According to GGA-PBE, Pd3Ag3Sn2 [Pmm2] (+3% biaxial strain in the (001) plane, other dimensions held) has a density of electronic states g(E) within roughly 0.2 eV on either side of the Fermi level of 0.416 states/eV per atom and an avg. in-plane stress (+ = tension) of 5.891 GPa.